{"formula": "junction between InP1−xSbx (x = 0.0625) and InxAl1−xAs (x = 0.6875), (001) orientation, at the in-plane lattice constant of In0.75Al0.25As", "xc": "HSE06+SOC", "electron barrier from the first layer into the second [eV]": 0.00555, "hole barrier from the first layer into the second [eV]": -0.104, "calculated first layer's gap [eV]": 1.04, "calculated second layer's gap [eV]": 0.938}
{"formula": "P6/mmm TiB2(0001) on Fm-3m TaN(100), fit 2", "xc": "r2SCAN+rVV10", "work of separation [J/m²]": 4.39, "shortest distance across [Å]": 2.23, "contact potential [eV]": 3.07}
{"formula": "Ta3Pt–a-ZrO2 interface", "xc": "r2SCAN with HSE06 band edges", "remark": "a learned potential made the glass; doubtful", "hole barrier [eV]": 4.00}
{"formula": "P63/mmc Ti(0001) on P-6m2 InSe(0001)", "xc": "r2SCAN+rVV10", "remark": "this method failed a lab check: work of separation", "work of separation [J/m²]": 2.24}
{"formula": "P4/mmm TaRu(101) on F-43m InSb(100)", "xc": "r2SCAN+rVV10 with HSE06 band edges", "remark": "this method failed a lab check: a barrier's change between two metals on one substrate", "electron barrier [eV]": 0.00888, "hole barrier [eV]": 0.0799}
{"formula": "(111)-oriented beta-MnNi surface", "xc": "DFT-r2SCAN", "surface energy [J/m2]": 2.27}
{"formula": "FeP2 (101)/LaOBr (001) heterojunction", "xc": "r2SCAN+rVV10 with HSE06 band edges", "valence offset (film less substrate) [eV]": 2.47, "conduction offset (film less substrate) [eV]": -0.941}
{"formula": "Pm-3m MgAu(100) on P21/c La2SiO5(010)", "xc": "r2SCAN+rVV10", "shortest distance across [Å]": 2.01, "interface dipole [eV]": 1.43}
{"formula": "Mn2FeGe3", "sg": "Cmmm", "xc": "DFT-r2SCAN", "volume [Å³/atom]": 14.9}
{"formula": "Cmcm Y3Ge4(001) on I222 Ag2BaSnS4(010)", "xc": "r2SCAN+rVV10", "shortest distance across [Å]": 2.57, "interface dipole [eV]": -1.86}
{"formula": "Cm ScAl3N4(010) [wurtzite (11-20)] on P3221 SiO2(10-10)", "xc": "r2SCAN+rVV10 with HSE06 band edges", "valence offset (film less substrate) [eV]": 2.57, "conduction offset (film less substrate) [eV]": -0.256}
{"formula": "monolayer phosphorene on an Ag (110) electrode", "xc": "r2SCAN+rVV10", "unrelaxed work of separation [J/m²]": 0.969, "spacing [Å]": 2.48, "work function of the contact [eV]": 4.18, "change of vacuum level on adding the sheet [eV]": 0.254}
{"formula": "Pnma BaI2(100) on Fd-3m Si(100)", "xc": "r2SCAN+rVV10 with HSE06 band edges", "valence offset (film less substrate) [eV]": -2.03, "conduction offset (film less substrate) [eV]": 0.755}
{"formula": "rhombohedral LaAlO3 (01-12) with a Zr5Si3 (10-10) overlayer", "xc": "r2SCAN+rVV10", "shortest distance across [Å]": 2.01}
{"formula": "LaAsTe (101) with a NiAs (10-11) overlayer", "xc": "r2SCAN+rVV10", "remark": "this method failed a lab check: work of separation", "work of separation [J/m²]": 0.691}
{"formula": "F-43m ZnSe(110) on I4/mmm Ba2ZnN2(001)", "xc": "r2SCAN+rVV10 with HSE06 band edges", "valence offset (film less substrate) [eV]": -2.35, "conduction offset (film less substrate) [eV]": -1.19}